DFT results

| Formula | Symmetry | Functional | Result |
|---|---|---|---|
| K2NbBr6 | P21/c | r2SCAN+rVV10 | effective density of states at the valence band edge at 300 K 1.2e+20 per cm³; separation of the two highest valence bands in the VBM spin channel 0.00 eV; magnitude of the VBM offset between spin channels 1.85 eV |
| Na₂Mg₂O₃ | P2₁/c, monoclinic | r²SCAN | Mg quadrupolar coupling constant C_Q (absolute value) 8.36 MHz; highest nuclear quadrupole resonance frequency of magnesium 2.41 MHz |
| RbLi₃Se₂ | C2/m, monoclinic | r2SCAN with spin–orbit coupling | spin splitting of the valence band 0.00 meV; linear-in-k valence-band spin-splitting parameter 0.00 eV Å; spin-orbit-induced spin splitting in the conduction band 0.00 meV; conduction-band spin-splitting coefficient α 0.00 eV Å |
| MgMn₅O₈ | I4̄m2, tetragonal | r2SCAN+U | occupation n_3d per Mn atom 5.0; Mn 3d-band center vs. VBM (occupied states) -3.52 eV; occupation n_2p per O atom 5.2; O 2p-band center vs. VBM (occupied states) -3.79 eV |